When a H–Li defect pair (Hᵢ–Li_Zn) in monoclinic ZnGaInO₄ (space group P2/m) (Ga and Zn ordered in rows, charge 0, atom: O with 1 H at 1.00 Å, 1 Ga at 1.91 Å, 1 Zn at 2.03 Å and 1 Li at 2.08 Å, 1.0 Å from the defect) is calculated with PBEsol ΔSCF on r2SCAN geometries (remark: such values missed their lab check), the core-level O 1s binding-energy shift (relative to the same site in the perfect crystal) is 1.20 eV and the core-level O 1s binding-energy shift (relative to the mean over O's sites in the perfect crystal) is 1.30 eV.